Simulation summary

PBE+D3(BJ) predicts that ZrSeTe [P-6m2] (lattice parameters set to MoSeTe values) has a mean distance to the nearest neighbour of 2.749 Å and a mean distance from the Zr site to its 6 nearest neighbours of 2.749 Å. PBEsol predicts that the Mo-W compound Mo₂W₃ [C2/m] (lattice parameters set to Nb₂W₃ values) has a mean distance to the nearest neighbour of 2.760 Å and a mean distance from the Mo site to its 14 nearest neighbours of 2.949 Å. PBEsol gives Hg₆ZnMgSeSTe₆ [R3m] ((0001) biaxial strain, ε_∥ = +1.5%, ε_⊥ = 0) a mean distance to the nearest neighbour of 2.663 Å, a shortest distance from S to its first shell of neighbours of 2.374 Å and a longest distance from S to its first shell of neighbours of 2.675 Å. PBEsol predicts that a 2D slab of MoSTe (biaxial strain ε_∥ = -1.5%) has a mean distance to the nearest neighbour of 2.495 Å, a height between the outermost atoms of 3.405 Å, a shortest distance from Mo to its first shell of neighbours of 2.400 Å and a longest distance from Mo to its first shell of neighbours of 2.686 Å. PBEsol gives a 2D slab of titanium tin sulfide (TiSnS₄) a mean distance to the nearest neighbour of 2.457 Å, a height between the outermost atoms of 2.900 Å, a lattice constant a of 3.493 Å, a lattice constant b of 6.209 Å and a mean distance from the Ti site to its 6 nearest neighbours of 2.441 Å. PBE predicts that bismuth arsenide (BiAs) [R3m] (lattice parameters set to BiSb values) has a mean distance to the nearest neighbour of 2.928 Å and a mean distance from the As site to its 3 nearest neighbours of 2.928 Å. PBE predicts that wurtzite ZnS [P6₃mc] ((0001) biaxial strain, ε_∥ = -1.5%, ε_⊥ = 0) has a mean distance to the nearest neighbour of 2.333 Å, a shortest distance from S to its first shell of neighbours of 2.333 Å and a longest distance from S to its first shell of neighbours of 2.344 Å. PBEsol predicts that SnCs₂GeI₆ [P4/m] (under uniaxial strain of -3% in the [100] direction, other dimensions fixed) has a mean distance to the nearest neighbour of 3.134 Å, a shortest distance from Ge to its first shell of neighbours of 2.901 Å and a longest distance from Ge to its first shell of neighbours of 3.051 Å. rev-vdW-DF2 predicts that Ge₄SSe₃ [Pm] (under uniaxial strain of -2.25% in the [010] direction, other dimensions fixed) has a mean distance to the nearest neighbour of 2.531 Å, a shortest distance from Ge to its first shell of neighbours of 2.444 Å and a longest distance from Ge to its first shell of neighbours of 2.611 Å. PBEsol gives NiMn2S4 [Fd-3m] (on the lattice of NiCo2S4) a mean distance to the nearest neighbour of 2.124 Å and a mean distance from the Mn site to its 6 nearest neighbours of 2.253 Å. LDA predicts that Sb₄P₃As [Amm2] (lattice parameters set to In₄P₃As values) has a mean distance to the nearest neighbour of 2.576 Å and a mean distance from the Sb site to its 4 nearest neighbours of 2.712 Å. PBE predicts that In4AlP3As2 [R3m] (-2.4% biaxial strain in the (0001) plane, other dimensions held) has a mean distance to the nearest neighbour of 2.502 Å, a shortest distance from P to its first shell of neighbours of 2.357 Å and a longest distance from P to its first shell of neighbours of 2.549 Å. PBEsol gives a 2D slab of lead chloride (PbCl₂) a mean distance to the nearest neighbour of 2.893 Å, a height between the outermost atoms of 2.989 Å, a lattice constant a of 4.290 Å and a mean distance from the Pb site to its 6 nearest neighbours of 2.893 Å. r2SCAN predicts that a 2D slab of zirconium titanium tin selenide (ZrTiSnSe₆) (biaxial strain ε_∥ = +1.2%) has a mean distance to the nearest neighbour of 2.617 Å, a height between the outermost atoms of 3.244 Å, a shortest distance from Se to its first shell of neighbours of 2.500 Å and a longest distance from Se to its first shell of neighbours of 2.830 Å. PBE predicts that Si7C4Ge3 [R3m] (-2.25% biaxial strain in the (0001) plane, other dimensions held) has a mean distance to the nearest neighbour of 1.993 Å, a shortest distance from Ge to its first shell of neighbours of 2.301 Å and a longest distance from Ge to its first shell of neighbours of 2.392 Å. r2SCAN gives a 2D slab of BiSn₃Sb₅Te₁₂ a mean distance to the nearest neighbour of 3.061 Å, a height between the outermost atoms of 11.11 Å, a lattice constant a of 7.562 Å and a mean distance from the Sn site to its 6 nearest neighbours of 3.155 Å. PBEsol predicts that silver selenide (Ag₂Se) [I4/mmm] (lattice parameters set to Ag₂Te values) has a mean distance to the nearest neighbour of 2.860 Å and a mean distance from the Se site to its 8 nearest neighbours of 2.860 Å. PBEsol gives L12 NiFe₃ (lattice parameters set to Fe₃Ga values) a mean distance to the nearest neighbour of 2.545 Å and a mean distance from the Ni site to its 12 nearest neighbours of 2.545 Å. PBE predicts that Si₈C₇Ge [Pm] (under uniaxial strain of +2.25% in the [001] direction, other dimensions fixed) has a mean distance to the nearest neighbour of 1.934 Å, a shortest distance from C to its first shell of neighbours of 1.880 Å and a longest distance from C to its first shell of neighbours of 2.033 Å. PBE predicts that the Mn-Fe compound MnFe₂ [Fmmm] (+3% shear, axes [001] and [100]) has a mean distance to the nearest neighbour of 2.410 Å, a shortest distance from Fe to its first shell of neighbours of 2.410 Å and a longest distance from Fe to its first shell of neighbours of 2.499 Å. PBE predicts that barium palladium fluoride (BaPdF₄) [I4/mcm] ((110) biaxial strain, ε_∥ = -2.25%, ε_⊥ = 0) has a mean distance to the nearest neighbour of 2.099 Å, a shortest distance from Pd to its first shell of neighbours of 1.987 Å and a longest distance from Pd to its first shell of neighbours of 1.989 Å. PBEsol gives a 2D slab of InSbS₃ (lattice parameters set to BiSbS₃ values) a mean distance to the nearest neighbour of 2.648 Å, a height between the outermost atoms of 5.983 Å and a mean distance from the In site to its 6 nearest neighbours of 2.691 Å. PBEsol predicts that wurtzite BeTe [P6₃mc] ((0001) biaxial strain, ε_∥ = -2.25%, ε_⊥ = 0) has a mean distance to the nearest neighbour of 2.383 Å, a shortest distance from Be to its first shell of neighbours of 2.383 Å and a longest distance from Be to its first shell of neighbours of 2.414 Å. PBE gives AlB₃N₄ [P3m1] ((11-20) biaxial strain, ε_∥ = +2%, ε_⊥ = 0) a mean distance to the nearest neighbour of 1.613 Å, a shortest distance from N to its first shell of neighbours of 1.552 Å and a longest distance from N to its first shell of neighbours of 1.694 Å. PBE+D3(BJ) predicts that AuGaSeTe [P-3m1] (remark: doubtful) has a mean distance to the nearest neighbour of 2.561 Å. PBEsol predicts that strontium gallium hafnium oxide (SrGa₂HfO₆) [Imm2] (lattice parameters set to SrAl₂HfO₆ values) has a mean distance to the nearest neighbour of 1.958 Å and a mean distance from the Ga site to its 6 nearest neighbours of 1.934 Å. PBE gives the In-Ga-Bi compound InGa₂Bi₃ [I-4m2] ((001) biaxial strain, ε_∥ = +3%, ε_⊥ = 0) a mean distance to the nearest neighbour of 2.890 Å, a shortest distance from In to its first shell of neighbours of 2.991 Å and a longest distance from In to its first shell of neighbours of 2.991 Å. PBEsol gives CdCu3O4 [Pm] (+3.6% biaxial strain in the (001) plane, other dimensions held) a mean distance to the nearest neighbour of 1.975 Å, a shortest distance from O to its first shell of neighbours of 1.905 Å and a longest distance from O to its first shell of neighbours of 2.222 Å. r2SCAN+D3(BJ) predicts that NbW₃S₄Te₄ [P3m1] ((0001) biaxial strain, ε_∥ = +2.4%, ε_⊥ = 0) has a mean distance to the nearest neighbour of 2.554 Å, a shortest distance from W to its first shell of neighbours of 2.456 Å and a longest distance from W to its first shell of neighbours of 2.730 Å. PBEsol predicts that a 2D slab of tungsten molybdenum sulfide (WMoS₄) (biaxial strain ε_∥ = +0.75%) has a mean distance to the nearest neighbour of 2.399 Å, a height between the outermost atoms of 3.111 Å, a shortest distance from S to its first shell of neighbours of 2.396 Å and a longest distance from S to its first shell of neighbours of 2.404 Å. PBE gives zirconium titanium palladium silicide (Zr₂TiPdSi₄) [Pm] ((001) biaxial strain, ε_∥ = -3.6%, ε_⊥ = 0) a mean distance to the nearest neighbour of 2.453 Å, a shortest distance from Zr to its first shell of neighbours of 2.574 Å and a longest distance from Zr to its first shell of neighbours of 3.235 Å. PBEsol gives kappa-AlCo3C [Pm-3m] (on the lattice of MgCo3C) a mean distance to the nearest neighbour of 2.019 Å and a mean distance from the Al site to its 12 nearest neighbours of 2.637 Å.